Formula & Symmetry & Case & Theory & Remark & Charge transition level ε(0/-2) relative to the VBM at +2% biaxial strain in the (001) plane, most favorable defect orientation [eV] \\
\hline
diamond-cubic Ge & Fd-3m & Al on Ge's site next to interstitial F, in its lowest form at each charge & HSE06 hybrid DFT & a charge isn't stable at this strain & 0.460 \\